{"compound": "a-InGaZnO4", "system": "Zn atom (bonded to 4 O; 3.66 Å from the defect) at an O vacancy holding one H (charge +1; as H on metal; the missing O was bonded to 3 In and 1 Ga; nearest metals In at 2.2 Å, Ga at 2.3 Å, In at 2.3 Å, In at 2.7 Å and Ga at 3.6 Å)", "method": "HSE06 on r2SCAN geometries", "remark": "such values missed their lab check; a learned potential made the glass", "quadrupole coupling C_Q of ⁶⁷Zn [MHz]": 17.8}